First-principles data

Formula, Symmetry, System, Method, Calculated VBM–CBM gap [eV]
SrBiO2Br, P2_1/m, -, PBEsol, 3.49
Si2GeO6, Cm, -, HSE06, 6.29
Sn2GeSi3C2, Pmm2, -, PBEsol, 0.00
YScCu2, P4/mmm, "(110) surface, 4.7 Å film", HSE06, 0.00
Ba2Ta5Nb3O12, Fmmm, -, vdW-DF-C09, 0.00
ScAu3(100) surface, Pmmn, 7.2 Å thick film, HSE06, 0.00
La2CuSn4, Pm, -, r2SCAN, 0.00
Mg3PdZn, -, "(110) slab, thickness t ≈ 9 Å (ordered-cell indices), Cd substitution at the outermost Mg sites", HSE06, 0.00